Calculated properties

## hexagonal YSi2 (10-10)/cubic In2O3 (110) interface
r2SCAN+rVV10 results
minimum distance across the interface d_min: 1.61 Å
interface dipole Δ: 0.48 eV

## orthorhombic CuSe2 (101)/cubic GeTe (100) interface
r2SCAN+rVV10 results
minimum distance across the interface d_min: 2.74 Å
interface dipole Δ: 0.47 eV

## tetragonal GeO2 (100)/high-temperature BaGeO3 (001)
r2SCAN+rVV10 with HSE06 band edges results
valence band offset ΔE_v (positive if lower in BaGeO3): 0.70 eV
conduction band offset ΔE_c (positive if lower in BaGeO3): -1.05 eV

## HfRu on Ga2AsP(001)
r2SCAN with HSE06 band edges results
remark: this method failed its lab check
n-type SBH: 0.91 eV
p-type SBH: 0.90 eV